At the r²SCAN level, the (10-11) facet of Si₅O(PO₄)₆ (silicon oxide phosphate) [R-3, #148] shows a surface energy of 1.33 J/m².

At the r²SCAN level, IrCrO₄ [Cmmm, #65] (remark: the magnetic order is undecided) shows a magnetic moment of 0.23 μB per atom.

At the r²SCAN level, Al₁₆Pd₇Sc₆ [Fm-3m, #225] (remark: the magnetic order is undecided) shows a largest atomic moment of 0.28 μB, a magnetisation of 0.08 T, a size of the spin polarisation at Fermi level of 12 % and a lead of parallel spins over the best other order of 0.0 meV per magnetic atom.

At the the study of adsorption in HSE06+D4 (starting from r2SCAN's structures) level, a (10-14)-oriented FeInB₂O₆ surface [R-3, #148] shows an adsorption energy of H by HSE06+D4 of -0.98 eV.

At the an estimate of Ce³⁺'s light (r2SCAN+U ΔSCF and a learned potential's force constants) level, melilite-type Be₂La₂GeO₇ shows an estimated Stokes shift of Ce³⁺ of 0.14 eV and an estimated width of each of Ce³⁺'s two emission bands at 300 K of 159 meV.

At the PET-MAD, by classical dynamics level, Pt₃NiSi₄ [P2₁/m, #11] (temperature: 1600) shows a mean linear thermal expansion from 300 K to 1600 K in dynamics under a universal potential of 13.1 10⁻⁶/K.

According to r²SCAN, a (1 1 -1)-oriented ordered Hf₁.₅Zr₀.₅N surface [Pm, #6] has a surface energy of 2.14 J/m².

At the r2SCAN+rVV10 level, a (0 1 0)-oriented Sr2PbO4-type cadmium stannate surface (against: CdS) shows a semilocal ionisation energy of 6.30 eV and a semilocal electron affinity of 5.17 eV.

At the r²SCAN level, the (010) surface of TiGaGe [Cmcm] (remark: on (010), next to Ge and Ti) shows a barrier to splitting adsorbed H2 in r2SCAN of 0.87 eV, a barrier to splitting gaseous H2 in r2SCAN of 0.564 eV, an energy of H2's fragments side by side in r2SCAN of 0.56 eV and a transition-state energy for splitting H2 in r2SCAN of 0.56 eV.

According to PBEsol, the (321) surface of A15 Nb3Os [Pm-3n] has a surface energy of 3.00 J/m².

At the r²SCAN level, Pt₂Ge₅ [C2/c, #15] shows a volume of 17.8 Å³ per atom.

According to r²SCAN, GaInHgO₄ [Imma, #74] has a density of 8.27 g/cm³, an energy above competing phases of 45 meV/atom and a cohesive energy of 3.92 eV/atom.

According to r2SCAN+rVV10, stannite CuZn2GaSe4 [I-42m] has a volume of 22.0 Å³ per atom.

At the r²SCAN level, Beᵢ in half-Heusler ZnNiSb shows a binding energy of one added Be atom of -1.35 eV, a volume that one added Be atom takes up of 9.4 Å³ and a change of the cell's net moment with one Be atom added of 0.00 μB.

According to r²SCAN, a (0 0 1)-oriented ZrMg₂ surface [C2/m, #12] (remark: on (001), with the saddle 0.22 eV below the gas) has a barrier to splitting gaseous H2O in r2SCAN of 0.00 eV.

At the r²SCAN level, PdO₂ (palladium dioxide) [P-3m1, #164] shows a formation energy of -0.43 eV per atom.

At the the study of a defect (r2SCAN, against HSE06's band edges, with one trapped carrier's self-interaction removed) level, Ag_Hg in HgMgSi₂As₄ [I-4, #82] shows a defect's formation energy in mid-gap, under the growth that favours it of 0.30 eV and a defect's formation energy in mid-gap on its cheapest site, under the growth that favours it of 0.30 eV.

At the r²SCAN level, GaFeU [Amm2, #38] shows a volume of 17.3 Å³ per atom.

According to r2SCAN+rVV10, AuIn16Ge16Te47 [Cm] (remark: the magnetic order is undecided) has a largest atomic moment of 0.08 μB and a magnetisation of 0.00 T.

According to r2SCAN+rVV10, neutral V_Se in ordered Cd₀.₂₅Zn₀.₇₅Se [P-43m, #215] (Se-rich chemical potentials) has a formation energy of 3.38 eV.

At the r²SCAN level, NbHfC [Imma, #74] shows a magnetic moment of 0.00 μB per atom.

At the r²SCAN level, a (1 3 0)-oriented Al₂GaPd₅ surface [Cmmm, #65] shows a surface energy of 1.48 J/m².

According to r2SCAN+rVV10, the (0001) facet of ZnRe₂O₈ (zinc perrhenate) [P-3m1, #164] has a semilocal electron affinity of 4.86 eV and a semilocal ionisation energy of 9.22 eV.

At the HSEsol level, Be₁₆Hg₁₆Te₃₁S [C2, #5] shows a formation energy of -0.37 eV per atom.